Crystal  Space group  Functional  Result
AlMoV14  P4/mmm  r²SCAN  calculated energy band gap 0.00 eV
Rh2Sc3  P4/mmm  r²SCAN  mean net atomic charge of Sc from Bader analysis 1.16 e; mean net atomic charge of Rh from Bader analysis -1.74 e
Bi2Ca2Ba2S  I4/mmm  r2SCAN+rVV10  n-type DOS effective mass 0.32 m_0; effective density of states at the conduction band edge at 300 K 4.6e+18 per cm³; energy difference between the first and second conduction bands 0.67 eV; effective hole mass 0.41 m_0; hole density-of-states effective mass 1.4 m_0; valence-band effective DOS at 300 K 4.2e+19 per cm³
Co3BaO6  C2/m  r2SCAN+U shifted to the HSE06 gap  energy at which direct absorption first reaches 1 per micrometre 2.76 eV; calculated blueshift of the absorption onset from the bandgap 0.05 eV; energy at which direct absorption first reaches 10 per micrometre 2.96 eV; direct-transition absorption coefficient α(589 nm) 0.00 per μm; limiting efficiency of a 0.5-micrometre-thick solar cell based on the direct absorption spectrum 7.5 %